DFT results

[r2SCAN, against HSE06's band edges] tetragonal CaCdO₂ (I4₁/amd, No. 141), O vacancy defect: donor CTL below the CB minimum = 0.53 eV, depth ΔE of the deepest defect level from the closer of E_c and E_v = 0.87 eV
[a hydrogen-like model (on r2SCAN's band mass)] rhombohedral NaAlS₂ (R3̄m, No. 166), substitutional Ca on the Na site (remark: a hydrogen-like estimate): donor CTL below the CB minimum = 0.05 eV, depth ΔE of the deepest defect level from the closer of E_c and E_v = 0.05 eV